First-principles data

triclinic AsHSe₂ (space group P1̄) was studied in HSE06, where its theoretical energy band gap equals 0.36 eV.
tetragonal LiCa₂CuN₂ (space group P4₂/mnm) was studied in r2SCAN, where its theoretical energy band gap equals 1.29 eV.
Within r2SCAN, tetragonal Pt₄B (space group P4/nmm) is found to have a theoretical energy band gap of 0.00 eV.
LaSc5Sb6 (space group C2/m) was studied in HSE06, where its theoretical energy band gap equals 0.00 eV.
rhombohedral FrIF₆ (space group R3̄) was studied in HSE06, where its theoretical energy band gap equals 5.28 eV.
Within HSE06, orthorhombic Cs₂Sr(N₃)₄ (space group Cmcm) is found to have a theoretical energy band gap of 5.21 eV.
Within HSE06, monoclinic UO₂(SeO₃) (space group P2₁/m) is found to have a theoretical energy band gap of 4.13 eV.
trigonal HfRh₂P₂ (space group P3̄m1) was studied in r2SCAN, where its theoretical energy band gap equals 0.00 eV.
monoclinic PbBi₄S₇ (space group Cm) was studied in r²SCAN+rVV10, where its theoretical energy band gap equals 1.18 eV.
tetragonal SrCaOTe (space group P4/nmm) was studied in HSE06, where its theoretical energy band gap equals 2.66 eV.
perovskite PrRhO₃ was studied in HSE06 (remark: 4f levels left out), where its theoretical energy band gap equals 2.20 eV.
Within r2SCAN, trigonal Y₃Ga₅ZrO₁₄ (space group P321) is found to have a theoretical energy band gap of 4.46 eV.
Within r2SCAN, monoclinic Sc₄Mo₂Zn₃C₃ (space group C2/c) is found to have a theoretical energy band gap of 0.00 eV.
Within HSE06, monoclinic ZnMn₂(PO₄)₂ (space group C2/c) is found to have a theoretical energy band gap of 4.24 eV.
Within HSE06, orthorhombic AuAlTe₂ (space group Ibam) is found to have a theoretical energy band gap of 1.41 eV.
Within HSE06, monoclinic CsTlMnBr₄ (space group P2₁/m) is found to have a theoretical energy band gap of 4.35 eV.
orthorhombic BaVO₃Cl (space group Pnma) was studied in HSE06, where its theoretical energy band gap equals 3.63 eV.
Within HSE06, Rb2Cd2Te2Se (space group C2/m) is found to have a theoretical energy band gap of 2.22 eV.
Within r²SCAN+rVV10, tetragonal Ba₂AuBi₅ (space group I4mm) is found to have a theoretical energy band gap of 0.00 eV.
Within r2SCAN, TiNb14Mo (space group Cmmm) is found to have a theoretical energy band gap of 0.00 eV.
Within HSE06, monoclinic CaAg₂GaF₈ (space group P2/m) is found to have a theoretical energy band gap of 0.94 eV.
orthorhombic InAsO₄ (space group Cmcm) was studied in HSE06, where its theoretical energy band gap equals 3.49 eV.
trigonal KCoTc₂O₈ (space group P3̄) was studied in HSE06, where its theoretical energy band gap equals 0.00 eV.
antifluorite Li₂Te was studied in HSE06, where its theoretical energy band gap equals 3.20 eV.
Within HSE06, rhombohedral LiMn₃CrO₈ (space group R3m) is found to have a theoretical energy band gap of 2.57 eV.
Within HSE06, orthorhombic La₅V₃O₇S₆ (space group Pmmn) is found to have a theoretical energy band gap of 0.00 eV.
Within r2SCAN, orthorhombic In₄GaBi (space group Immm) is found to have a theoretical energy band gap of 0.00 eV.
monoclinic MnIF (space group P2₁/c) was studied in HSE06, where its theoretical energy band gap equals 4.35 eV.
Ba13Sn8Si6P22 (space group I-42m) was studied in HSE06, where its theoretical energy band gap equals 1.39 eV.
Within HSE06, half-Heusler TiNiSn is found to have a theoretical energy band gap of 0.60 eV.
3R-AgCrO₂ was studied in r²SCAN+U, where its theoretical energy band gap equals 2.04 eV. As measured, it has a band gap of 1.68 eV.
FeVO₄-II was studied in GW (G0W0@r²SCAN), where its theoretical energy band gap equals 2.99 eV. As measured, FeVO4 (P-1) has an optical gap of 2.1 eV.